DFT results

formula	system	method	result
elementary step CCHCHCHCC* + O* → CCCHCHCC* + OH* on Mo(111)	-	rev-vdW-DF2	C-H distance in the transition state (breaking bond) 1.38 Å; H-O distance in the transition state (forming bond) 1.36 Å; magnitude of the transition state's imaginary frequency (rigid slab) 1421 cm-1; net Bader charge on the adsorbate in the transition state -3.78 e; zero-point correction to the forward barrier -0.19 eV
reaction CH3C(CH3)CHC(CH3)CH3* → Hdmpd* + H* on Ru(10-15)	Hdmpd: 2,4-dimethyl-1,3-pentadiene	rev-vdW-DF2	C-H distance in the transition state (breaking bond) 1.46 Å; magnitude of the transition state's imaginary frequency (rigid slab) 781 cm-1; net Bader charge on the adsorbate in the transition state -0.25 e; zero-point correction to the forward barrier -0.14 eV